DFT results

Formula	Symmetry	System	Theory	Calculated bandgap [eV]	expt.
MgTixGe1−xO3 (x = 0.875)	R-3	random mixed crystal	HSE06 hybrid DFT	5.28	-
zircon-type hafnium silicate	-	-	r2SCAN meta-GGA	6.00	HfSiO4 (amorphous): band gap 6.0 eV
trigonal Ce3IBr7	P3m1	-	r2SCAN+rVV10	0.00	-
rhombohedral Bi2GeS4	R-3m	-	r2SCAN+rVV10	0.93	-
cubic TiTa3C4	Pm-3m	-	r2SCAN meta-GGA	0.00	-
(GdxY1−x)2WO6 (x = 0.625)	P212121	random mixed crystal	HSE06 hybrid DFT	4.96	-
CaVAlO4	Pnma	random alloy	HSE06 hybrid DFT	2.82	-
Hf0.633Zr0.367S3	P21/m	random alloy	HSE06 hybrid DFT	1.96	-
monoclinic TlTiSbO4	P21/m	-	r2SCAN+rVV10	3.44	-
Sr0.3Ba2.7V2O8	R-3m	random mixed crystal	HSE06 hybrid DFT	5.37	-
monoclinic Ag2Ni2AsO6	C2/m	-	r2SCAN meta-GGA	0.00	-
cubic Ni2VGa	Fm-3m	-	r2SCAN meta-GGA	0.00	-